SiSn (Imm2), neutral Sn monovacancy (site 3 of 3), 30-atom cell, Sn-rich | DFT (LDA) | defect formation enthalpy ΔH_f: 0.9 eV
Pt4NiSi5 (P3m1) | optB88-vdW | average DOS within approximately ±0.4 eV of the Fermi level: 0.384 states/eV per atom